DFT results

Compound	Symmetry	Case	Method	Remark	Result
cubic cobalt disilicide (CoSi2)	Fm-3m	randomly distributed substitutional Sn on Si sites, 5.8 per 100 lattice sites, or 9% of the Si sites	DFT-PBEsol	-	crystal density 5.54 g cm⁻³; volume change relative to the perfect crystal with the same number of lattice sites (uncertainty at least 0.5 percentage points) 4.6 %
solid Co(hfac)2(H2O)2	-	molecular crystal, space group C2/c, 2 formula units per primitive cell	rev-vdW-DF2	the crystal has an imaginary mode	calculated density 2.115 g cm⁻³; lattice constant along the unique axis 8.022 angstrom
amorphous In-Sn-Zn oxide (In:Sn:Zn = 3:1:2)	-	-	DFT-r2SCAN	a learned potential made the glass; this method missed its lab check	density 6.55 g/cm³
Sr-Nb co-doped m-ZrO2 (P21/c), 6.25 cat% Sr and 12.5 cat% Nb	-	stress-free, one quasi-random Zr26Nb4Sr2O64 cell	r2SCAN+rVV10	-	crystal density 5.816 g cm⁻³; effective polar phonon wavenumber 332 1/cm